Simulation summary

ωB97M-V/SMD//B3LYP-D4 with 12 explicit outer waters and a learned potential's vibrations run on aqueous conversion of [Ce(C6H5O7)(H2O)6] (tricapped trigonal prismatic, doublet, ligand bound by 1 alcohol OH and 2 carboxyl O, protonated at coordinated alcohol O) to [Ce(C6H5O7)(H2O)5] (dodecahedral, doublet, ligand bound by 1 alcohol OH and 2 carboxyl O, protonated at coordinated alcohol O), balanced by liquid water; ligand, in any protonation state: citrate (remark: not checked against measurements; unsure by about 10 kJ/mol) finished: standard Gibbs energy change at 25 °C = 10.0 kJ/mol
PBE0-D3(BJ)/SMD//B3LYP-D4 with no outer waters run on aqueous conversion of [Zr(NO2)(OH)3(H2O)2] (distorted octahedral, singlet, ligand bound by 1 O) to [Zr(NO2)(OH)3(H2O)] (octahedral, singlet, ligand bound by 2 O), balanced by liquid water; ligand, in any protonation state: nitrite (remark: not checked against measurements) finished: standard Gibbs energy change at 25 °C = -0.1 kJ/mol
LC-ωPBE-D3(BJ)/SMD//B3LYP-D4 with no outer waters run on aqueous conversion of [FeF5(H2O)]²⁻ (octahedral, sextet) to [FeF5]²⁻ (trigonal bipyramidal, sextet), mass-balanced with liquid-phase water (remark: not checked against measurements) finished: standard Gibbs energy change at 25 °C = -11.6 kJ/mol
LC-ωPBE-D3(BJ)/SMD//B3LYP-D4 with no outer waters run on the aqueous conversion of [Cd(NO3)2(H2O)4] (pentagonal bipyramidal, singlet, ligand bound by 3 O) to [Cd(NO3)2(H2O)2] (octahedral, singlet, ligand bound by 4 O), balanced by liquid water; ligand, in any protonation state: nitrate (remark: not checked against measurements) finished: standard Gibbs energy change at 25 °C = 0.9 kJ/mol
LC-ωPBE-D3(BJ)/SMD//B3LYP-D4 with no outer waters run on aqueous conversion of [ZnCl2(H2O)2] (tetrahedral, singlet) to [ZnCl2(H2O)4] (octahedral, singlet), mass-balanced with liquid-phase water (remark: not checked against measurements) finished: standard Gibbs energy change at 25 °C = 35.0 kJ/mol
ωB97M-V/SMD//B3LYP-D4 with 12 explicit outer waters and a learned potential's vibrations run on aqueous conversion of [Ru(HO2)(OH)3(H2O)2] (octahedral, triplet, ligand bound by 1 O, protonated at O) to [Ru(HO2)(OH)3(H2O)] (trigonal bipyramidal, singlet, ligand bound by 1 O, protonated at O), balanced by liquid water; ligand, in any protonation state: peroxide (remark: not checked against measurements; unsure by about 10 kJ/mol) finished: standard Gibbs energy change at 25 °C = 21.0 kJ/mol
r²SCAN-D4/SMD//B3LYP-D4 with no outer waters run on aqueous conversion of [Fe(NH2OH)2(H2O)4]²⁺ (octahedral, quintet, ligand bound by 2 O on N, protonated at amine N ×2) to [Fe(NH2OH)2(H2O)3]²⁺ (trigonal bipyramidal, quintet, ligand bound by 2 O on N, protonated at amine N ×2), balanced by liquid water; ligand, in any protonation state: hydroxylamine (remark: not checked against measurements) finished: standard Gibbs energy change at 25 °C = 8.4 kJ/mol
r²SCAN-D4/SMD//B3LYP-D4 with no outer waters run on change from [MoOCl2(H2O)3] (distorted octahedron, spin multiplicity 1) to [MoOCl2(H2O)2] (trigonal bipyramid, spin multiplicity 1) in aqueous medium, mass-balanced with liquid-phase water (remark: not checked against measurements) finished: standard Gibbs energy change at 25 °C = 3.9 kJ/mol
ωB97M-V/SMD//B3LYP-D4 with no outer waters run on aqueous conversion of [Hf(SO3)(OH)2(H2O)3] (pentagonal bipyramidal, singlet, ligand bound by 2 O) to [Hf(HSO3)(OH)3(H2O)2] (octahedral, singlet, ligand bound by 1 O, protonated at O), balanced by liquid water; ligand, in any protonation state: sulfite (remark: not checked against measurements) finished: standard Gibbs energy change at 25 °C = 0.2 kJ/mol
r²SCAN-D4/SMD//B3LYP-D4 with no outer waters run on aqueous conversion of [Cu(C2H7O7P2)(H2O)4]⁺ (octahedral, doublet, ligand bound by 1 alcohol OH and 1 phosphoryl O, protonated at coordinated alcohol O and phosphoryl O ×3) to [Cu(C2H7O7P2)(H2O)3]⁺ (square pyramidal, doublet, ligand bound by 2 phosphoryl O, protonated at alcohol O and phosphoryl O ×3), balanced by liquid water; ligand, in any protonation state: 1-hydroxyethane-1,1-diphosphonate (remark: not checked against measurements) finished: standard Gibbs energy change at 25 °C = 7.0 kJ/mol
LC-ωPBE-D3(BJ)/SMD//B3LYP-D4 with no outer waters run on aqueous conversion of [Y(HPO4)(H2O)8]⁺ (capped square antiprismatic, singlet, ligand bound by 1 phosphoryl O, protonated at phosphoryl O) to [Y(HPO4)(H2O)7]⁺ (square antiprismatic, singlet, ligand bound by 1 phosphoryl O, protonated at phosphoryl O), balanced by liquid water; ligand, in any protonation state: phosphate (remark: not checked against measurements) finished: standard Gibbs energy change at 25 °C = -14.4 kJ/mol
PBE0-D3(BJ)/SMD//B3LYP-D4 with no outer waters run on aqueous conversion of [Cu(C3H2O4)2(H2O)]³⁻ (T-shaped, singlet, ligand bound by 2 carboxyl O) to [Cu(C3H2O4)2(H2O)]³⁻ (tetrahedral, singlet, ligand bound by 3 carboxyl O), ligand, in any protonation state: malonate (remark: not checked against measurements) finished: standard Gibbs energy change at 25 °C = 3.9 kJ/mol
PBE0-D3(BJ)/SMD//B3LYP-D4 with no outer waters run on the aqueous conversion of [WO(C4H4O5)(OH)2] (distorted octahedral, singlet, ligand bound by 1 alcohol O and 2 carboxyl O, protonated at carboxyl O) to [WO(C4H4O5)(OH)2(H2O)] (octahedral, singlet, ligand bound by 1 alcohol O and 1 carboxyl O, protonated at carboxyl O), balanced by liquid water; ligand, in any protonation state: L-malate (remark: not checked against measurements) finished: standard Gibbs energy change at 25 °C = 8.1 kJ/mol
ωB97M-V/SMD//B3LYP-D4 with no outer waters run on aqueous conversion of [NbO(O2)(OH)(H2O)3] (distorted pentagonal bipyramidal, singlet, ligand bound by 2 O) to [Nb(O2)(OH)3(H2O)] (trigonal prismatic, singlet, ligand bound by 2 O), balanced by liquid water; ligand, in any protonation state: peroxide (remark: not checked against measurements) finished: standard Gibbs energy change at 25 °C = -6.0 kJ/mol
PBE0-D3(BJ)/SMD//B3LYP-D4 with no outer waters run on octahedral-to-trigonal-bipyramidal coordination change from singlet [InCl2(H2O)4]⁺ to singlet [InCl2(H2O)3]⁺ in water, mass-balanced with liquid-phase water (remark: not checked against measurements) finished: standard Gibbs energy change at 25 °C = 17.8 kJ/mol
PBE0-D3(BJ)/SMD//B3LYP-D4 with no outer waters run on the aqueous conversion of [Cu(C4H5NO4)(H2O)]⁻ (T-shaped, singlet, ligand bound by 1 amine N and 1 carboxyl O) to [Cu(C4H6NO4)(OH)]⁻ (linear, singlet, ligand bound by 1 amine N, protonated at carboxyl O), balanced by liquid water; ligand, in any protonation state: L-aspartate (remark: not checked against measurements) finished: standard Gibbs energy change at 25 °C = 0.1 kJ/mol
LC-ωPBE-D3(BJ)/SMD//B3LYP-D4 with no outer waters run on aqueous conversion of [Sn(C6H5N3)(OH)(H2O)2]⁺ (distorted seesaw, singlet, ligand bound by 1 ring N, protonated at ring N) to [Sn(C6H4N3)(H2O)3]⁺ (seesaw, singlet, ligand bound by 1 ring N), balanced by liquid water; ligand, in any protonation state: benzotriazole (remark: not checked against measurements) finished: standard Gibbs energy change at 25 °C = 8.2 kJ/mol
LC-ωPBE-D3(BJ)/SMD//B3LYP-D4 with no outer waters run on aqueous conversion of [YCl(OH)(H2O)6]⁺ (dodecahedral, singlet) to [YCl(OH)(H2O)4]⁺ (octahedral, singlet), mass-balanced with liquid-phase water (remark: not checked against measurements) finished: standard Gibbs energy change at 25 °C = -6.2 kJ/mol
PBE0-D3(BJ)/SMD//B3LYP-D4 with no outer waters run on aqueous conversion of [In(HO2)(OH)(H2O)4]⁺ (octahedral, singlet, ligand bound by 1 O, protonated at O) to [In(HO2)(OH)(H2O)3]⁺ (trigonal bipyramidal, singlet, ligand bound by 1 O, protonated at O), balanced by liquid water; ligand, in any protonation state: peroxide (remark: not checked against measurements) finished: standard Gibbs energy change at 25 °C = 11.8 kJ/mol
LC-ωPBE-D3(BJ)/SMD//B3LYP-D4 with no outer waters run on aqueous conversion of [Cu(C2H3O2)2]⁻ (linear, singlet, ligand bound by 2 carboxyl O) to [Cu(C2H3O2)2(H2O)]⁻ (T-shaped, singlet, ligand bound by 2 carboxyl O), balanced by liquid water; ligand, in any protonation state: acetate (remark: not checked against measurements) finished: standard Gibbs energy change at 25 °C = 26.6 kJ/mol
LC-ωPBE-D3(BJ)/SMD//B3LYP-D4 with no outer waters run on aqueous conversion of [Ni(C7H5N2)(H2O)5]⁺ (octahedral, triplet, ligand bound by 1 ring N) to [Ni(C7H6N2)(OH)(H2O)4]⁺ (octahedral, triplet, ligand bound by 1 ring N, protonated at ring N), balanced by liquid water; ligand, in any protonation state: benzimidazole (remark: not checked against measurements) finished: standard Gibbs energy change at 25 °C = 3.8 kJ/mol
r²SCAN-D4/SMD//B3LYP-D4 with no outer waters run on aqueous conversion of [Mn(HPO4)(H2O)5] (octahedral, sextet, ligand bound by 1 phosphoryl O, protonated at phosphoryl O) to [Mn(HPO4)(H2O)4] (octahedral, sextet, ligand bound by 2 phosphoryl O, protonated at phosphoryl O), balanced by liquid water; ligand, in any protonation state: phosphate (remark: not checked against measurements) finished: standard Gibbs energy change at 25 °C = 10.6 kJ/mol
r²SCAN-D4/SMD//B3LYP-D4 with no outer waters run on aqueous conversion of [Zr(O2)(OH)2(H2O)2] (roughly trigonal prismatic, singlet, ligand bound by 2 O) to [Zr(HO2)(OH)3(H2O)2] (octahedral, singlet, ligand bound by 1 O, protonated at O), balanced by liquid water; ligand, in any protonation state: peroxide (remark: not checked against measurements) finished: standard Gibbs energy change at 25 °C = 17.6 kJ/mol
LC-ωPBE-D3(BJ)/SMD//B3LYP-D4 with no outer waters run on aqueous conversion of [TiO(C3H4O4)(H2O)4]²⁺ (distorted octahedral, singlet, ligand bound by 1 carboxyl O, protonated at carboxyl O ×2) to [Ti(C3H3O4)(OH)(H2O)3]²⁺ (octahedral, singlet, ligand bound by 2 carboxyl O, protonated at carboxyl O), balanced by liquid water; ligand, in any protonation state: malonate (remark: not checked against measurements) finished: standard Gibbs energy change at 25 °C = 11.4 kJ/mol
r²SCAN-D4/SMD//B3LYP-D4 with no outer waters run on the aqueous conversion of [WO(C2H2O3)(OH)2(H2O)] (distorted octahedral, singlet, ligand bound by 1 alcohol O and 1 carboxyl O) to [WO2(C2H3O3)(OH)] (trigonal bipyramidal, singlet, ligand bound by 1 alcohol O and 1 carboxyl O, protonated at carboxyl O), balanced by liquid water; ligand, in any protonation state: glycolate (remark: not checked against measurements) finished: standard Gibbs energy change at 25 °C = 24.1 kJ/mol
PBE0-D3(BJ)/SMD//B3LYP-D4 with no outer waters run on octahedral-to-trigonal-bipyramidal coordination change from singlet [CdCl(H2O)5]⁺ to singlet [CdCl(H2O)4]⁺ in water, mass-balanced with liquid-phase water (remark: not checked against measurements) finished: standard Gibbs energy change at 25 °C = -1.3 kJ/mol
ωB97M-V/SMD//B3LYP-D4 with no outer waters run on aqueous conversion of [NiF3(H2O)3]⁻ (octahedral, triplet) to [NiF3(H2O)2]⁻ (square pyramidal, triplet), mass-balanced with liquid-phase water (remark: not checked against measurements) finished: standard Gibbs energy change at 25 °C = 5.3 kJ/mol
PBE0-D3(BJ)/SMD//B3LYP-D4 with no outer waters run on aqueous conversion of [CeF4(H2O)4] (dodecahedral, singlet) to [CeF4(H2O)3] (pentagonal bipyramidal, singlet), mass-balanced with liquid-phase water (remark: not checked against measurements) finished: standard Gibbs energy change at 25 °C = -10.4 kJ/mol
r²SCAN-D4/SMD//B3LYP-D4 with no outer waters run on aqueous conversion of [Sc(C3H2O4)(H2O)4]⁺ (octahedral, singlet, ligand bound by 2 carboxyl O) to [Sc(C3H2O4)(H2O)5]⁺ (capped trigonal prismatic, singlet, ligand bound by 2 carboxyl O), balanced by liquid water; ligand, in any protonation state: malonate (remark: not checked against measurements) finished: standard Gibbs energy change at 25 °C = 3.8 kJ/mol
ωB97M-V/SMD//B3LYP-D4 with no outer waters run on aqueous conversion of [Ce(H2O)8]³⁺ (square antiprismatic, doublet) to [Ce(H2O)9]³⁺ (tricapped trigonal prismatic, doublet), mass-balanced with liquid-phase water (remark: not checked against measurements) finished: standard Gibbs energy change at 25 °C = -2.5 kJ/mol
LC-ωPBE-D3(BJ)/SMD//B3LYP-D4 with no outer waters run on aqueous conversion of [Ti(H2NSO3)(OH)3(H2O)2] (distorted octahedral, singlet, ligand bound by 1 amide N) to [Ti(H2NSO3)(OH)3(H2O)2] (octahedral, singlet, ligand bound by 1 sulfuryl O), ligand, in any protonation state: sulfamate (remark: not checked against measurements) finished: standard Gibbs energy change at 25 °C = -8.9 kJ/mol
PBE0-D3(BJ)/SMD//B3LYP-D4 with no outer waters run on aqueous conversion of [Zn(C4H5NO4)(H2O)3] (octahedral, singlet, ligand bound by 1 amine N and 2 carboxyl O) to [Zn(C4H5NO4)(H2O)2] (trigonal bipyramidal, singlet, ligand bound by 1 amine N and 2 carboxyl O), balanced by liquid water; ligand, in any protonation state: iminodiacetate (remark: not checked against measurements) finished: standard Gibbs energy change at 25 °C = -5.3 kJ/mol